Cs2CrOBr5 (I4mm) was studied in DFT (r2SCAN), where its directional harmonic mean hole mass ⟨1/m_h*⟩⁻¹ equals 1.222 mₑ and its largest atomic spin magnetic moment equals 1.454 μB.
Within DFT-PBEsol, Cd3PbTe4 (P-43m) is found to have a calculated energy band gap of 0.4 eV.
CaLa2O4 (Fd-3m) was studied in DFT-PBEsol, where its m_e* equals 0.89 mₑ.
MgPb3S4 (#12) (+1% biaxial strain parallel to (001)) was studied in DFT-PBEsol, where its cell volume per atom equals 24 Å3/atom.
TiCo5Al4 (P4/mmm) (+3% uniaxial strain along [110], other dimensions held) was studied in DFT-PBEsol, where its magnetization M equals 0.0 Bohr magnetons per atom.
Within MACE-MPA-0 (machine-learned potential), ZnNbVO6 (#8) is found to have a lowest optical phonon frequency at Γ (imaginary shown as negative) of -43.54 cm⁻¹.
HgMnTe2 (#156) (fixed HgZnTe2 cell) was studied in DFT (LDA), where its density of states within about 0.2 eV of the Fermi energy equals 0.456 states/eV per atom, its Fermi-surface average of v_F equals 2.547 10⁵ m/s, its spin polarization around the Fermi energy equals -47.49 % and its largest atomic spin magnetic moment equals 3.858 μB.
Within r2SCAN+rVV10, AgPbOBr (#129) (pressurized to 1 GPa) is found to have an a-axis lattice constant of 3.902 Å, a c of 13.23 Å, a density of 6.773 g cm⁻³, a mean nearest-neighbor separation of 2.551 Å, a minimum first-shell distance around O of 2.299 Å and a longest O–X distance (X = first-shell neighbor) of 2.299 Å.
Within hybrid DFT (HSE06), MgGa2SnN4 (#25) is found to have a calculated minimum direct energy gap of 1.758 eV.
Ru7RhNi2 (P3m1) was studied in PET-OMat-S (machine-learned potential) (remark: without LO-TO splitting), where its highest Γ-point phonon frequency equals 264 cm⁻¹.
Ti2MoPt (#123) was studied in DFT-PBEsol, where its cell volume per atom equals 15 Å3/atom.
AlS2 (#2) (fixed GaS2 cell) was studied in PET-OMat-S+D3(BJ) (machine-learned potential) (remark: doubtful: it relaxed to a cell whose proportions differ from the given one's by over 8%), where its B_0 equals 21 GPa.